DFT results

r2SCAN+SOC run on orthorhombic Cs2AgF4 (cesium silver fluoride) in Cmce, #64 finished: Ag orbital magnetic moment (spin quantization axis along a) = 0.056 Bohr magnetons, orbital moment μ_L of Ag for b-axis magnetisation = 0.103 Bohr magnetons